Simulation summary

Q: What does r²SCAN+D3(BJ) give for rhombohedral In2TeSe (No. 160) (at a pressure of 8 GPa)?
A: The average volume per atom is 27.2 A^3/atom.

Q: What does PBEsol give for tetragonal CrNbO4 (chromium niobium oxide) (No. 119) (+3% isotropic strain within the (001) plane)?
A: The average volume per atom is 12.2 A^3/atom.

Task: estimate the PET-OMat-S (machine-learned potential) result for rhombohedral AlGaB3N5 (No. 160).
Answer: average volume per atom 8.0 A^3/atom

Task: estimate the PBE result for cubic AlSr2SbO6 (No. 225) (+0.75% axial strain in the [110] direction).
Answer: average volume per atom 12.2 A^3/atom